Computed values

Q: What does optPBE-vdW give for the strontium copper selenide SrCu2Se4 (#88) (biaxially strained by +1.2% in the (001) plane)?
A: The calculated band gap is 0.00 eV.

Task: estimate the DFT-PBEsol result for Ta3MoCo3Al (P-6m2).
Answer: calculated band gap 0.00 eV

Q: What does DFT-r2SCAN give for the cadmium zirconium oxide CdZrO3 (#148) (lattice parameters set to NiZrO3 values)?
A: The calculated band gap is 4.36 eV.

Task: estimate the DFT-r2SCAN result for Ba2AuZn2Sb3 (P63/mmc) (at 0.5 GPa).
Answer: calculated band gap 0.00 eV

Task: estimate the DFT-HSE06 result for Ca2TeF2 (P-3m1) (-1.5% biaxial strain in the (11-20) plane).
Answer: calculated band gap 2.45 eV

Task: estimate the N12 result for CaPb3Ge2O8 (#5).
Answer: calculated band gap 3.10 eV

Q: What does DFT-HSE06 give for Ga3Al4P6N (R3m)?
A: The calculated band gap is 0.66 eV.

Task: estimate the LAK result for Ga4SiC4 (#186).
Answer: calculated band gap 1.31 eV